When TiY3O (space group Pm-3m, #221) is calculated with PBEsol+DMFT, the largest long-lived d-shell local moment in the paramagnetic state is 1.001 μB, the highest instantaneous on-site magnetic moment of the d electrons is 1.879 μB and the ratio of the quasiparticle effective mass to the band mass is 1.483.